Calculated properties

| Crystal | Space group | System | Functional | Remark | Result |
|---|---|---|---|---|---|
| cubic AlPt | P2_13 | freestanding 1.71-nm-thick (100)-oriented thin film, 14-atomic-layer slab, Al/Pt termination on both sides, each cleaved 0.92 Å above the next Al/Pt layer, in-plane current along the more conductive <100> direction at 300 K | RPBE on rescaled r²SCAN geometries | not checked against measurements | width-normalized ballistic conductance at ΔEF = -0.2 eV 5.87 G₀/nm; width-normalized ballistic conductance at ΔEF = -0.1 eV 4.82 G₀/nm; width-normalized ballistic conductance at ΔEF = +0.1 eV 5.87 G₀/nm; width-normalized ballistic conductance at ΔEF = +0.2 eV 6.46 G₀/nm |
| amorphous InGaZnO4 | - | O atom (bonded to 1 In, 2 Ga and 1 Zn; 3.66 Å from the defect) at interstitial H (charge -1; as a hydroxyl; nearest metals Ga at 2.2 Å, Zn at 2.3 Å, Ga at 2.7 Å, Ga at 2.7 Å and In at 3.0 Å) | LAK on r²SCAN geometries | such values missed their lab check; a learned potential made the glass; metals trap two of the electrons, and in HSE06 such forms are almost never as stable as charge +1 | ¹⁷O quadrupolar coupling constant C_Q 2.66 MHz |
| gaseous B(NMe2) | - | name: (dimethylamido)boron | CCSD(T)//ωB97X-D3(BJ) | not checked against measurements | adiabatic ionization energy 8.42 eV |
| reaction Ni(CH2CHCH2)Cp(g) + Si2H6(g) → NiSi2(s) + CpH(g) + CH3CHCH2(g) + 2 H2(g) | - | - | r²SCAN+rVV10//rev-vdW-DF2 | this method missed its lab check, putting depositions too far uphill | reaction energy (electronic) -2.53 eV; reaction free energy ΔG(T = 200 °C, pi = 1 bar for each gas) -3.57 eV; reaction free energy ΔG(T = 300 °C, pi = 1 bar for each gas) -3.79 eV; reaction free energy ΔG(T = 400 °C, pi = 1 bar for each gas) -4.01 eV |
| bare Ru(0001) | - | Cl atom (in ClGe; bonded to Ge) of reacted GeCl4 (split into ClGe (on Ru) and 3 × Cl (on Ru)), coverage 0.99 per nm² | PBEsol ΔSCF on r²SCAN+rVV10 geometries | its lab check passed, but had no case like this; other products may be lower; a charge-transfer final state, so the main line may lie higher | Cl 2p3/2 core-electron binding energy (CEBE) from EF on a scale anchored to one measured line 198.31 eV |
| H-covered 4H-SiC(000-1) with bilayer steps | - | reaction SiH2(g) + H* → SiH3* (insertion in a surface bond) at a surface Si atom at a step's edge, 2.62 nm² cell | r²SCAN+rVV10 | not checked against measurements; a structure isn't fully relaxed | ETS − E(separated reactants) -0.99 eV |
| monoclinic HfO2 | P2_1/c | H interstitial defect, charge -1, C1 symmetry, local vibrational mode: the highest of 3 | DFT-r2SCAN | - | fraction of the mode's kinetic energy localized on the defect's H atom 0.98 |
| splitting of chemisorbed MoO2I into adsorbed MoO2 and an iodine adatom on Si-terminated Mo3Si(110) | - | - | r²SCAN+rVV10//rev-vdW-DF2 | this method puts whole depositions too far uphill | energy change of the surface reaction, each species adsorbed on its own 0.06 eV |
| gas-phase reaction AlF3(PH3) → AlF3 + PH3 | - | - | PBE0-D3(BJ) | this method missed its lab check | bond strength as the dissociation enthalpy at T = 298 K 88.3 kJ/mol; ΔS_rxn at 298 K and 1 bar 131 J/(mol K) |
| the gas-phase reaction WF3 → WF2 + F | - | - | r²SCAN-D4//PBE0-D3(BJ) | spin-orbit coupling is treated only roughly; a ground state's spin is unsure | bond strength as the dissociation enthalpy at T = 298 K 574.6 kJ/mol |
| Cl-covered α-cristobalite SiO2(101) (4.9 Cl atoms/nm²) | - | recoil ejection of Cl from the surface, 5.918 eV primary knock-on atom Cl in the topmost position, 1 Cl–Si bond to the slab, directed along the normal toward vacuum, 1.63 nm² cell, 0 K, one simulation | r²SCAN molecular dynamics | - | F_restoring on Cl at t = 9.56 fs 3.44 eV/Å; F_restoring on Cl at t = 21.3 fs 3.06 eV/Å; F_restoring on Cl at t = 36.59 fs 2.32 eV/Å; F_restoring on Cl at t = 54.59 fs 1.13 eV/Å; F_restoring on Cl at t = 84.59 fs 0.53 eV/Å |
| CH2NH2(a) → CHNH2(a) + H(a) on HfN(100)-Hf/N | - | - | harmonic transition-state theory on RPBE//rev-vdW-DF2 | the program warned about an electronic state | log10 kf(200 °C) in s⁻¹ -0.6; log10 kf(300 °C) in s⁻¹ 1.9; log10 kf(400 °C) in s⁻¹ 3.7; log10 of the reverse rate constant in s⁻¹ at 300 °C, per site at unit coverages 10.3 |